Formula  Space group  System  Method  Result
K₃BiF₆  R3  -  PBEsol  mean electronic relative permittivity 2.189; long-wavelength refractive index (mean over directions) 1.480; birefringence (extraordinary less ordinary index) -0.016
KAuSe₂  P4/mbm  ε_biax = -1% in the (100) plane  LDA  theoretical smallest direct gap 1.022 eV